Calculated properties

reaction TiCl* + H* → Ti* + HCl* on Si-terminated C49-TiSi2(021) (axes a < c < b) by r²SCAN+rVV10//rev-vdW-DF2 (remark: this method puts whole depositions too far uphill) => reaction energy with each species adsorbed separately 2.53 eV
wurtzite gallium nitride (P6₃mc), B–vacancy defect pair (B_Ga–V_Ga), charge -1, spin 1, about C1 symmetry, nucleus: Ga with 4 N at 1.93 to 2.00 Å, 2.0 Å from the atom with the most spin by r²SCAN on HSE06 geometries (remark: the isotropic part lacks core polarization; in a test radical the isotropic part was over 25% off the all-electron value) => ⁶⁹Ga isotropic hyperfine coupling -49.5 MHz, axial hyperfine coupling constant b of ⁶⁹Ga (with A∥ = a + 2b) 1.49 MHz
Y_Al–O_N complex at the 180° domain wall lying in the (101̄0) plane of wurtzite AlN, the zigzag inversion boundary IDB*, charge +1, defect at (0.333, 0.667, 0) and (-0.333, 0.333, 0) of the non-polar parent's cell, one defect per 93 Å² of wall, wall moving held flat by PBEsol on r²SCAN+rVV10 geometries (remark: not checked against measurements; uncorrected for its images' field, which can attract the wall) => overall activation energy for the domain wall to cross the defect, easier direction 3.077 eV, largest overall uphill energy for the domain wall to get past the defect, harder of the two directions 3.108 eV
non-crystalline InGaZnO₄, Zn atom (with a share of the trapped electrons; neighbours O at 2.05, 2.07 and 2.09 Å; nearest metal Ga at 2.49 Å; 3.54 Å from the defect) at an O vacancy (charge 0; the missing O was bonded to 2 Ga and 1 Zn; nearest metals Ga at 2.3 Å, Zn at 2.7 Å, Ga at 3.1 Å, Ga at 3.2 Å and Zn at 3.5 Å) by r²SCAN (remark: not checked against measurements; a learned potential made the glass; includes a lasting rearrangement of the glass; with the core hole its sign may differ) => Zn 1s BE shift (initial state only) vs. mean Zn BE of the defect-free film 0.65 eV, defect-induced initial-state shift in the Zn 1s binding energy of the same atom 0.30 eV